Simulation summary

W6Ta8InSi14N35 [P-6] by DFT-PBEsol -> ρ 7.61 g/cc, energy relative to competing phases 34 meV per atom, total density of states (TDOS) at E_F 0.02 per eV per atom
Zn12Sr(210) surface [Fm-3c] by DFT-r2SCAN -> surface formation energy 1.10 J m-2
KFe12Sn3Sb3 [P-62m] by DFT-r2SCAN -> bulk elastic modulus 65 GPa
CdIr5NiMgB2(100) surface [Cmmm] by DFT-r2SCAN -> surface formation energy 2.18 J m-2